Simulation summary

Calculations on the (10-10) facet of AgF2Rb (R-3m) (11.8 Å thick film) with DFT-PBEsol yield a ⟨dNN⟩ of 2.189 angstrom, a film thickness measured between the outermost atomic centers of 10.29 angstrom and a shortest interatomic distance d_min of 1.968 angstrom.
With hybrid DFT (HSE06), we obtain for the (010) surface of ZnSnO3 (Pnc2) (11.7 Å film) a ⟨dNN⟩ of 2.012 angstrom, a film thickness measured between the outermost atomic centers of 10.09 angstrom and a shortest interatomic distance d_min of 1.932 angstrom.
With DFT (r2SCAN), we obtain for the (11-20) surface of Ag5Al3 (R3m) (5.8 Å film) a ⟨dNN⟩ of 2.682 angstrom, a film thickness measured between the outermost atomic centers of 4.212 angstrom and a shortest interatomic distance d_min of 2.656 angstrom.
Calculations on a (010) film of TiPt2 (about 8 Å thick, with Pd for the outermost Pt) with DFT-PBEsol yield a ⟨dNN⟩ of 2.631 angstrom, a height difference Δz between the highest and lowest atoms of 5.609 angstrom and a distance from a substituted site to the nearest host atom in the film of 2.681 angstrom.
Calculations on the (100) facet of CrB-type BMo (9.4 Å thick film) with DFT (r2SCAN) yield a ⟨dNN⟩ of 2.046 angstrom, a film thickness measured between the outermost atomic centers of 7.805 angstrom and a shortest interatomic distance d_min of 1.775 angstrom.
Calculations on the (101) facet of Ca2Rh (I4/mcm) (11.5 Å thick film) with DFT (r2SCAN) yield a ⟨dNN⟩ of 2.836 angstrom, a film thickness measured between the outermost atomic centers of 10.08 angstrom and a shortest interatomic distance d_min of 2.687 angstrom.
With DFT-PBEsol, we obtain for a thin (10-11)-oriented layer of Pt2Sn5 (~8 Å thick, outermost Sn replaced by Ga) a ⟨dNN⟩ of 2.717 angstrom, a height difference Δz between the highest and lowest atoms of 5.899 angstrom and a distance from a substituted site to the nearest host atom in the film of 2.618 angstrom.
With DFT (r2SCAN), we obtain for the (11-20) facet of AgRh2Sr6 (P-31m) (3.7 Å thick film) a ⟨dNN⟩ of 2.808 angstrom, a film thickness measured between the outermost atomic centers of 1.944 angstrom and a shortest interatomic distance d_min of 2.716 angstrom.
With DFT (r2SCAN), we obtain for the (11-20) facet of Cu2LaSb2Sr (P-3m1) (8.8 Å thick film) a ⟨dNN⟩ of 2.722 angstrom, a film thickness measured between the outermost atomic centers of 6.990 angstrom and a shortest interatomic distance d_min of 2.477 angstrom.
With DFT (r2SCAN), we obtain for the (010) facet of As3Fe2Ti4 (Amm2) (16.6 Å thick film) (remark: doubtful) a ⟨dNN⟩ of 2.497 angstrom, a film thickness measured between the outermost atomic centers of 15.85 angstrom and a shortest interatomic distance d_min of 2.379 angstrom.
Calculations on the (100) facet of Pb2U (Cmmm) (6.7 Å thick film) with DFT-PBEsol yield a ⟨dNN⟩ of 2.990 angstrom, a film thickness measured between the outermost atomic centers of 5.098 angstrom and a shortest interatomic distance d_min of 2.476 angstrom.
Calculations on the (100) facet of CoSiSr (P4/nmm) (5.8 Å thick film) with DFT (r2SCAN) yield a ⟨dNN⟩ of 2.486 angstrom, a film thickness measured between the outermost atomic centers of 4.807 angstrom and a shortest interatomic distance d_min of 2.200 angstrom.
With DFT-PBEsol, we obtain for a thin (100)-oriented layer of GeRu2Ta (thickness ≈ 8 Å, indices referred to the ordered cell, Cu substituted for the outermost Ru) a ⟨dNN⟩ of 2.583 angstrom, a height difference Δz between the highest and lowest atoms of 6.143 angstrom and a distance from a substituted site to the nearest host atom in the film of 2.617 angstrom.
With DFT (r2SCAN), we obtain for the (010) facet of BiISe (Pnma) (8.5 Å thick film) a ⟨dNN⟩ of 2.773 angstrom, a film thickness measured between the outermost atomic centers of 7.137 angstrom and a shortest interatomic distance d_min of 2.656 angstrom.
Calculations on the (11-20) facet of CPbZr2 MAX phase (8.4 Å thick film) with DFT (r2SCAN) yield a ⟨dNN⟩ of 2.442 angstrom, a film thickness measured between the outermost atomic centers of 7.065 angstrom and a shortest interatomic distance d_min of 2.178 angstrom.
With DFT (r2SCAN), we obtain for the (101) facet of B2Mo2V (P4/mbm) (8.2 Å thick film) a ⟨dNN⟩ of 2.094 angstrom, a film thickness measured between the outermost atomic centers of 7.460 angstrom and a shortest interatomic distance d_min of 1.775 angstrom.
Calculations on an ultrathin sheet of ReS2Se2W with DFT (r2SCAN) yield a ⟨dNN⟩ of 2.429 angstrom, a height difference Δz between the highest and lowest atoms of 3.424 angstrom, an a of 3.215 angstrom, a b-axis lattice constant of 5.652 angstrom, an avg. distance from S to its 3 NNs of 2.404 angstrom and an avg. distance from Se to its 3 NNs of 2.540 angstrom.
Calculations on the (110) facet of Li2SiZn (F-43m) (8.5 Å thick film) with DFT-PBEsol yield a ⟨dNN⟩ of 2.501 angstrom, a film thickness measured between the outermost atomic centers of 7.887 angstrom and a shortest interatomic distance d_min of 2.421 angstrom.
Calculations on the (110) facet of Cu2PdY3 (P4/mmm) (9.7 Å thick film) with DFT (r2SCAN) yield a ⟨dNN⟩ of 2.827 angstrom, a film thickness measured between the outermost atomic centers of 7.562 angstrom and a shortest interatomic distance d_min of 2.801 angstrom.
Calculations on the (010) facet of AgCuNiSn (P2_1/m) (6.5 Å thick film) with DFT (r2SCAN) yield a ⟨dNN⟩ of 2.603 angstrom, a film thickness measured between the outermost atomic centers of 4.748 angstrom and a shortest interatomic distance d_min of 2.486 angstrom.
Calculations on the (100) facet of BiCuS2 (Fdd2) (7.6 Å thick film) with hybrid DFT (HSE06) yield a ⟨dNN⟩ of 2.354 angstrom, a film thickness measured between the outermost atomic centers of 6.061 angstrom and a shortest interatomic distance d_min of 2.248 angstrom.
With DFT (r2SCAN), we obtain for the (100) facet of Al2GaP2Sb (I-4m2) (6.0 Å thick film) a ⟨dNN⟩ of 2.406 angstrom, a film thickness measured between the outermost atomic centers of 4.886 angstrom and a shortest interatomic distance d_min of 2.348 angstrom.
With DFT-PBEsol, we obtain for a thin (110)-oriented layer of AgHfZr2 (~9 Å thick, outermost Zr replaced by Sc) a ⟨dNN⟩ of 2.917 angstrom, a height difference Δz between the highest and lowest atoms of 6.621 angstrom and a distance from a substituted site to the nearest host atom in the film of 2.915 angstrom.
Calculations on the (10-10) facet of Ga2RuSc6 (P-62m) (19.8 Å thick film) with DFT (r2SCAN) yield a ⟨dNN⟩ of 2.780 angstrom, a film thickness measured between the outermost atomic centers of 18.13 angstrom and a shortest interatomic distance d_min of 2.596 angstrom.
Calculations on a thin (001)-oriented layer of AgAuIn (~9 Å thick, outermost Au replaced by Cu) with DFT-PBEsol yield a ⟨dNN⟩ of 2.641 angstrom, a height difference Δz between the highest and lowest atoms of 6.416 angstrom and a distance from a substituted site to the nearest host atom in the film of 2.637 angstrom.
Calculations on the (10-10) facet of Cu2NiPd (R-3m) (6.0 Å thick film) with DFT-PBEsol yield a ⟨dNN⟩ of 2.447 angstrom, a film thickness measured between the outermost atomic centers of 5.309 angstrom and a shortest interatomic distance d_min of 2.352 angstrom.
With hybrid DFT (HSE06), we obtain for the (11-20) facet of Al2AsIn2P3 (P3m1) (10.1 Å thick film) a ⟨dNN⟩ of 2.423 angstrom, a film thickness measured between the outermost atomic centers of 8.763 angstrom and a shortest interatomic distance d_min of 2.308 angstrom.
With hybrid DFT (HSE06), we obtain for the (11-20) facet of NiO6SrTe (P312) (5.0 Å thick film) a ⟨dNN⟩ of 1.894 angstrom, a film thickness measured between the outermost atomic centers of 4.304 angstrom and a shortest interatomic distance d_min of 1.764 angstrom.
Calculations on the (100) facet of CaIrSn3 (I4mm) (7.1 Å thick film) with DFT (r2SCAN) yield a ⟨dNN⟩ of 2.743 angstrom and a shortest interatomic distance d_min of 2.544 angstrom.
Calculations on the (100) facet of SbSiTi (P4/nmm) (9.0 Å thick film) with DFT (r2SCAN) yield a ⟨dNN⟩ of 2.647 angstrom, a film thickness measured between the outermost atomic centers of 7.528 angstrom and a shortest interatomic distance d_min of 2.471 angstrom.
With DFT-PBEsol, we obtain for the (11-20) facet of Co3Ru5 (P3m1) (5.3 Å thick film) a ⟨dNN⟩ of 2.433 angstrom, a film thickness measured between the outermost atomic centers of 3.855 angstrom and a shortest interatomic distance d_min of 2.305 angstrom.
Calculations on the (100) facet of CeGe2Ir2 (P4/nmm) (4.2 Å thick film) with DFT-PBEsol yield a ⟨dNN⟩ of 2.541 angstrom, a film thickness measured between the outermost atomic centers of 2.878 angstrom and a shortest interatomic distance d_min of 2.472 angstrom.